formula, space group, case, functional, remark, result, expt.
Cu3 Ga1 Zn2, P-3m1, -, DFT-r2SCAN, -, formation energy -0.10 eV/atom, -
MgSnAsP, I212121, -, r²SCANh, -, theoretical least direct gap 1.86 eV; density 3.96 g/cm³, -
Cu1 Pd3 Zn5, C2/m, -, "r²SCAN, from the optical spectrum", -, plasma energy of the free electrons 6.54 eV, -
Al3 Ca2 N19 Zr14, R3m, -, DFT-r2SCAN, -, volume 12.1 Å³/atom, -
Pb2SnTa4O13, Cm, temperature: 300, Boltzmann equation in r²SCAN, -, "mean lattice thermal conductivity at 300 K by the Boltzmann equation in r2SCAN 1.22 W/(m K); lattice thermal conductivity in its worst direction at 300 K by the Boltzmann equation in r2SCAN 1.08 W/(m K); ratio of the best direction's lattice thermal conductivity to the worst's at 300 K by the Boltzmann equation in r2SCAN 1.27; mean width of the phonons, as a share of their frequency, at 300 K by the Boltzmann equation in r2SCAN 7.36 %; share of the lattice thermal conductivity that is tunnelling between modes at 300 K by the Boltzmann equation in r2SCAN 47.74 %", -
1T-Nb2CS2, -, -, "r²SCAN, for the best-conducting or the mean polarisation", above a zero of ε1 at 1.72 eV that is too damped to count, energy of the lowest plasmon for the best-conducting or the mean polarisation 22.23 eV, -
B3 Be1 C2 Tm2, Pmc21, -, DFT-r2SCAN, -, "mean linear thermal expansion at 300 K in the full quasi-harmonic approximation by r2SCAN 6.8 10⁻⁶/K; share of the positive part of the expansion at 300 K that modes with a negative Grüneisen parameter cancel, by r2SCAN 0.00 %", -
Ba2 N2 Zn1, I4/mmm, -, DFT-HSE06, -, theoretical least direct gap 1.33 eV, -
Al1 Ca1 Mg1 Na1 S4, Pc, -, DFT-r2SCAN, -, net magnetic moment 0.00 μB/atom, -
Au2 Pd7 Y3, P4/mmm, -, r²SCAN+rVV10, -, density 11.22 g/cm³; energy above competing phases 30 meV/atom; cohesive energy 5.19 eV/atom; states at Fermi level 0.17 per eV per atom, -
V2O5 (vanadia), P4/n, temperature: 300, Boltzmann equation in r²SCAN+U+rVV10, -, "mean lattice thermal conductivity at 300 K by the Boltzmann equation in r2SCAN+U 4.91 W/(m K); lattice thermal conductivity in r2SCAN+U with dispersion forces at 300 K in the worst direction 2.25 W/(m K); ratio of the best direction's lattice thermal conductivity to the worst's at 300 K by the Boltzmann equation in r2SCAN+U 2.77; mean width of the phonons, as a share of their frequency, in r2SCAN+U with dispersion forces at 300 K 2.8 %; share of the lattice thermal conductivity that is tunnelling between modes at 300 K by the Boltzmann equation in r2SCAN+U 10.72 %", V2O5 (Pmmn): thermal conductivity 4.4 W/(m K) (298 K)
Ba1 Na2 O1(110) slab, I4/mmm, -, DFT-r2SCAN, -, surface energy 0.27 J/m2, -
Ag1 Al3 O12 Si3 Tl2, Cc, -, Boltzmann equation in r²SCAN, -, "share of the lattice thermal conductivity that is tunnelling between modes at 300 K by the Boltzmann equation in r2SCAN 39.65 %; ratio of the best direction's lattice thermal conductivity to the worst's at 300 K by the Boltzmann equation in r2SCAN 1.11; lattice thermal conductivity in its worst direction at 300 K by the Boltzmann equation in r2SCAN 1.17 W/(m K); mean width of the phonons, as a share of their frequency, in r2SCAN at 300 K 3.4 %; mean lattice thermal conductivity at 300 K by the Boltzmann equation in r2SCAN 1.21 W/(m K)", -
As38 B38 Be1 Te1(11-20) slab, P3, -, DFT-r2SCAN, may be polar, surface energy 1.72 J/m2, -
Ni2 O6 Sr3, I4/mmm, -, DFT-r2SCAN, -, theoretical band gap 0.00 eV, -
Ge1 Sb1 Te4 Y1, Pnma, -, DFT-r2SCAN, -, formation energy -0.64 eV/atom, -